## Li3V4O12 in P-1, No. 2
HSE06 hybrid DFT results
calculated VBM–CBM gap: 2.37 eV

## Na6BiNb5F36 in P1
optB86b-vdW results
net magnetization: 0.00 μB/atom

## Li2Sn4B9N9Se8 in P3m1, No. 156
r²SCAN+rVV10 results
calculated VBM–CBM gap: 0.00 eV

## TiGe2O6 in P-31m, No. 162
HSE06 hybrid DFT results
calculated minimum direct band gap: 4.18 eV
calculated energy gap including spin-orbit interaction: 3.80 eV
ρ_calc: 5.61 g/cc
signed distance to the hull of all other phases (positive above): 81 meV/atom